Q: What does RPBE//r2SCAN+rVV10 give for the reaction NiCl2* + CO(g) → NiCl2(CO)* at a top Ni atom (originally bonded to 5 O) on NiO (100) surface, no adsorbates (in-plane supercell area: 1.38 nm2) (remark: not checked against measurements; a state may be metastable)?
A: The reaction energy of the ligand's uptake is -0.79 eV.

Task: estimate the r2SCAN+rVV10 result for the reaction Ga* + F* + C2H6(g) → Ga(C2H5)* + HF(g) at a top Ga atom (originally bonded to 5 F) on GaF<sub>3</sub> in the amorphous phase (in-plane supercell area: 1.39 nm2) (remark: not checked against measurements; one site of one small amorphous model).
Answer: reaction energy of the ligand's uptake 0.37 eV

Q: What does RPBE//r2SCAN+rVV10 give for the reaction Zr(OiPr)* + iPrOH(g) → Zr(OiPr)2* + H* (on O) at a top Zr atom (originally bonded to 6 O) on clean (-111)-oriented slab of monoclinic ZrO<sub>2</sub> (in-plane supercell area: 1.33 nm2) (remark: not checked against measurements)?
A: The reaction energy of the ligand's uptake is -0.09 eV.

Q: What does RPBE//r2SCAN+rVV10 give for the reaction Mn* + PF3(g) → Mn(PF3)* at a top Mn atom (originally bonded to 5 Cl) on MnCl<sub>2</sub> (10-14) surface (in-plane supercell area: 1.58 nm2) (remark: not checked against measurements)?
A: The reaction energy of the ligand's uptake is 0.09 eV.

Task: estimate the r2SCAN+rVV10 result for the reaction YBr2* + F* + HBr(g) → YBr3* + HF(g) at a top Y atom (originally bonded to 8 F) on YF<sub>3</sub> (010) surface (in-plane supercell area: 1.66 nm2) (remark: not checked against measurements).
Answer: reaction energy of the ligand's uptake 0.12 eV

Task: estimate the r2SCAN+rVV10 result for the reaction LaBr2* + Cl* + HBr(g) → LaBr3* + HCl(g) at a top La atom (originally bonded to 8 Cl) on LaCl<sub>3</sub> (10-10) surface (in-plane supercell area: 1.96 nm2) (remark: not checked against measurements).
Answer: reaction energy of the ligand's uptake -0.02 eV

Task: estimate the RPBE//r2SCAN+rVV10 result for the reaction ZrI* + F* + SiI4(g) → ZrI2* + SiFI3(g) at a top Zr atom (originally bonded to 6 F) on ZrF<sub>4</sub> in the amorphous phase (in-plane supercell area: 1.39 nm2) (remark: not checked against measurements; one site of one small amorphous model).
Answer: reaction energy of the ligand's uptake 0.65 eV

Task: estimate the r2SCAN+rVV10 result for the reaction Hf(CH3CN)* + CH3CN(g) → Hf(CH3CN)2* at a top Hf atom (originally bonded to 6 F) on HfF<sub>4</sub> (100) surface (in-plane supercell area: 1.52 nm2) (remark: not checked against measurements; a state may be metastable).
Answer: reaction energy of the ligand's uptake -1.05 eV